- half-Heusler CoNbSb (110): DFT (r2SCAN) specific surface energy 1.1 J/m²
- C2Y3 (10-1) (C2/m, #12): DFT (r2SCAN) specific surface energy 1.1 J/m²
- Sc5N4 (R-3m), (10-17) surface: DFT (r2SCAN) specific surface energy 1.5 J/m²
- K2H(CN) (R3m, #160), (10-17) surface plane: r2SCAN+rVV10 specific surface energy 0.3 J/m²
- Re3WZr2 (02-21) (R-3m, #166): DFT (r2SCAN) specific surface energy 3.0 J/m²
- HfO6Pb2Sn (11-23) (R3, #146): DFT (r2SCAN) (remark: perhaps lowered by a distortion) specific surface energy 1.2 J/m²
- AlGeNdO6Sr (112) (P21/m, #11): DFT (r2SCAN) specific surface energy 1.5 J/m²
- HfN2Tm (10-17) (R-3m, #166): DFT (r2SCAN) specific surface energy 2.0 J/m²
- B2Fe2Ga (061) (Cmmm, #65): DFT (r2SCAN) specific surface energy 1.8 J/m²
- Ga2MgO7Sc2 (10-10) (P63mc, #186): DFT (r2SCAN) specific surface energy 1.3 J/m²
- K4S2Se2Si (101) (P21212, #18): r2SCAN+rVV10 specific surface energy 0.3 J/m²
- CoGe3Ni5 (10-10) (P63/mcm, #193): DFT (r2SCAN) specific surface energy 1.5 J/m²
- BNi4Tb (10-11) (P6/mmm, #191), spin-unpolarized: DFT (r2SCAN) specific surface energy 2.2 J/m²
- KSiSrTe3 (001) (Cmcm, #63): DFT (r2SCAN) specific surface energy 0.2 J/m²
- GePt2 (101) (I4/mmm, #139): DFT (r2SCAN) specific surface energy 1.1 J/m²
- AsGeNi2O7Tl (10-11) (P31c, #159): r2SCAN+U+rVV10 specific surface energy 1.0 J/m²